Task: estimate the HSE06 hybrid DFT result for a chromium substitutional on germanium (6-fold site) in CaGe2O5 in Pbam, orthorhombic (site fraction 1/8).
Answer: substitution energy -0.56 eV

Q: What does DFT (PBEsol) give for a neutral cadmium monovacancy (site 1 of 2) in YCd2BiO6 in R3, rhombohedral (40-atom simulation cell)?
A: The net spin moment of the cell is 2 μB and the largest spin moment on one atom is 0.179 μB.

Q: What does DFT (PBEsol) give for a neutral selenium antisite on the mercury site (next to 2 Se) in Cs2Hg3Se4 in C2/m, monoclinic (36-atom simulation cell, with respect to the elemental phases)?
A: The defect formation energy is 1.10 eV.

Q: What does PET-OMat-S (machine-learned potential) give for the (001) facet of PtNi2 in I41/amd, tetragonal (film thickness 11.0 Å)?
A: The surface energy is 1.99 J/m².

Q: What does r2SCAN meta-GGA give for the (10-10) facet of WMoRu6 in P-3m1, trigonal (film thickness 9.4 Å)?
A: The surface energy is 3.01 J/m².

Q: What does MACE-MPA-0 (machine-learned potential) give for a neutral cobalt monovacancy in TiCo in Pnma, orthorhombic (32-atom cell, Co-rich growth conditions)?
A: The defect formation energy is 1.52 eV.

Q: What does optB88-vdW give for a neutral sulfur antisite on the selenium site in Rb4SSe in P4/mmm, tetragonal (48-atom simulation cell, with respect to the elemental phases) (remark: doubtful: it includes the strain energy of another functional's geometry)?
A: The defect formation energy is -0.06 eV.

Q: What does DFT (PBEsol) give for the (100) facet of MnPtCu2 in I4/mmm, tetragonal (film thickness 3.7 Å)?
A: The work function is 4.50 eV.

Q: What does r2SCAN meta-GGA give for the (100) facet of Pd3Cu7 in C2/m, monoclinic (film thickness 6.4 Å)?
A: The surface energy is 1.80 J/m².

Task: estimate the HSE06 hybrid DFT result for Sr substituting for Ag in α′-Ag3In in Pm-3m (1 in 24).
Answer: density of states within about 0.4 eV of the Fermi level 0.298 states/eV per atom

Task: estimate the r2SCAN+rVV10 result for Zr3NbS8 in R-3m, rhombohedral.
Answer: energy of formation -1.68 eV per atom

Task: estimate the r2SCAN meta-GGA result for the (11-20) surface of CoCu6Al in R-3m (6.0 Å film).
Answer: density of states within about 0.2 eV of the Fermi level 0.365 states/eV per atom, spin polarisation near the Fermi level -19.32 % and largest spin moment on one atom 1.947 μB

Task: estimate the DFT (PBEsol) result for Sc2Pd2Ga in Immm.
Answer: density of states within about 0.4 eV of the Fermi level 0.706 states/eV per atom

Task: estimate the PBEsol0 result for a copper substitutional on tin in Ruddlesden-Popper barium orthostannate in I4/mmm, tetragonal (site fraction 1/5).
Answer: calculated widest gap near the Fermi level 2.739 eV, calculated gap between filled and empty levels 2.220 eV, net spin moment of the cell 1 μB and largest spin moment on one atom 0.555 μB

Q: What does vdW-DF-cx give for the (001) facet of Ba2VO4 in I4/mmm, tetragonal (film thickness 6.6 Å) (remark: doubtful: it includes the strain energy of another functional's geometry)?
A: The surface energy is 0.51 J/m².

Task: estimate the HSE06 hybrid DFT result for LaAgOSe in P4/nmm.
Answer: energy of formation -2.15 eV per atom

Q: What does AM05+U give for a gold substitutional on aluminum in 2H-cuprous aluminate in P63/mmc, hexagonal (site fraction 1/8) (remark: doubtful)?
A: The net spin moment of the cell is 0.404 μB and the largest spin moment on one atom is 0.165 μB.

Task: estimate the HSE06 hybrid DFT result for the (101) surface of BaAlGeF in P4/nmm (11.6 Å film).
Answer: electron affinity 2.04 eV

Q: What does DFT-LDA give for the (100) facet of Ti3Sn in I4/mmm, tetragonal (film thickness 6.0 Å)?
A: The calculated band gap is 0.00 eV.

Q: What does DFT (PBEsol) give for an indium substitutional on magnesium in MgHf2Zr in P4mm, tetragonal (site fraction 1/9)?
A: The density of states within about 0.4 eV of the Fermi level is 0.874 states/eV per atom.

Q: What does PET-OMat-S (machine-learned potential) give for a tin substitutional on indium in D019 Ti3In in P63/mmc, hexagonal (site fraction 1/6)?
A: The substitution energy is -0.68 eV.

Q: What does DFT (PBEsol) give for the (010) facet of CoPTe in P21/c, monoclinic (film thickness 11.5 Å)?
A: The mean distance to the nearest neighbour is 2.264 Å, the distance between the film's outermost nuclei is 10.43 Å and the shortest distance between two atoms is 2.073 Å.

Task: estimate the DFT (PBEsol) result for Zn substituting for Ga (site 3 of 3) in YCu6Ga6 in C2/m (1 in 12).
Answer: density of states within about 0.4 eV of the Fermi level 0.261 states/eV per atom

Q: What does SOGGA give for the (100) facet of aluminum antimonide in P42/mnm, tetragonal (film thickness 11.2 Å)?
A: The electron affinity is 4.63 eV.
When AlSb (zincblende, F-43m) is measured, the electron affinity is 3.65 eV.

Task: estimate the r2SCAN meta-GGA result for a neutral Zn vacancy in Mg4LaZn in Pmma (24-atom cell).
Answer: mean outward shift of the defect site's first shell of neighbours -0.043 Å and largest shift of a host atom 0.415 Å

Task: estimate the PET-OMat-S (machine-learned potential) result for MoIr4Cu3Al4 in C2, monoclinic.
Answer: lowest optical phonon at the zone centre (negative if imaginary) 73.24 cm⁻¹

Task: estimate the HSE06 hybrid DFT result for the (11-20) facet of MgCuAs in P3m1, trigonal (film thickness 8.2 Å).
Answer: electron affinity 3.74 eV

Q: What does SevenNet-l3i5 (machine-learned potential) give for a neutral tantalum antisite on the vanadium site (site 3 of 4) in HfTa3V8 in P3m1, trigonal (36-atom simulation cell, with respect to the elemental phases)?
A: The defect formation energy is 0.58 eV.

Task: estimate the r2SCAN meta-GGA result for the (101) surface of Y5NiAu4 in P4/mmm (10.3 Å film).
Answer: surface energy 1.24 J/m²

Task: estimate the r2SCAN+D3(BJ)-ATM result for the (100) facet of V10Mo in C2/m, monoclinic (film thickness 5.3 Å).
Answer: density of states within about 0.2 eV of the Fermi level 1.355 states/eV per atom

Task: estimate the TM result for UV2 in Fd-3m, cubic (remark: doubtful: the average over energy may be far from the value at the Fermi level itself, and can even change the other way).
Answer: density of states within about 0.4 eV of the Fermi level 1.732 states/eV per atom

Task: estimate the HISS result for a neutral selenium monovacancy (site 2 of 3) in a sheet of HfSnSSe3 (24-atom simulation cell) (remark: doubtful).
Answer: ionization potential 6.52 eV